{"formula": "orthorhombic Hf0.5Zr0.5O2 between TiN(111) electrodes with 5.6 more O per nm²", "case": "Ti atom (bonded to 1 O at 2.00 Å and 6 N at 2.12 to 2.23 Å; bonded to the added O; 2.5 Å into the electrode from the electrode's outer plane that the polarization points away from) at interstitial O (2.6 Å into the electrode from the electrode's outer plane that the polarization points towards) in a stack", "xc": "PBEsol ΔSCF on r2SCAN geometries", "remark": "atoms' shifts narrowly missed their lab check; one small model of the interface; the oxide has a head-to-head domain wall", "change in the same atom's Ti 2p binding energy on introducing the defect [eV]": 0.37, "Ti 2p binding-energy shift excluding final-state screening, vs. the same atom with no defect [eV]": 0.42, "final-state component of the Ti 2p CLS vs. the same atom in the defect-free cell [eV]": -0.05}
{"formula": "anatase (titanium dioxide)", "case": "oxygen-site fluorine (F_{O}), charge +1, atom: Ti with 5 O at 1.87 to 1.94 Å and 1 F at 2.20 Å, 2.2 Å from the defect", "xc": "PBEsol ΔSCF on r2SCAN geometries", "remark": "such values missed their lab check, which had only other elements", "ΔBE(Ti 2p) vs. defect-free bulk [eV]": 0.17}